DFT results

| compound | case | method | remark | mean Si-O bond length to the surface [Å] | mean q$_{B}$ of the largest adsorbed fragment of each molecule [e] | inhibitor-induced change in the dipole moment of the cell, relative to the uninhibited surface, positive if its positive end points away from the surface [e Å] |
|---|---|---|---|---|---|---|
| methylated amorphous SiO$_{2}$ as a model for SiOCH, with 2.8 Si–CH$_{3}$ nm⁻² and 1.4 OH nm⁻² | full inhibitor layer of dichlorodimethylsilane (bound by SiMe2Cl2 + H* → SiC2H6Cl* + HCl), 1.45 nm² surface unit cell, packing density 0.7 molecules/nm² | r2SCAN+rVV10 | another form might fill its gaps; one patch of a glass that a learned potential made; the slab may have a lower form; this layer may not form | 1.63 | 0.86 | 0.03 |
| amorphous HfO2 with 6.7 OH per nm² | inhibitor layer of (diethylamino)trimethylsilane (bound by SiMe3(NEt2) + H* → SiC3H9* + C4H11N), 1.19 nm² cell, 0.8 molecules per nm² | r2SCAN+rVV10 | one patch of a glass that a learned potential made | 1.63 | 0.84 | 0.00 |
| amorphous Al2O3 with 7.2 OH per nm² | full inhibitor layer of methoxytrimethylsilane (bound by SiMe3(OMe) + H* → SiC3H9* + CH4O), 1.11 nm² cell, 2.7 molecules per nm² | r2SCAN+rVV10 | one patch of a glass that a learned potential made; sensitive to the site; the slab has a lower form; this layer may not form | 1.63 | 0.83 | -0.16 |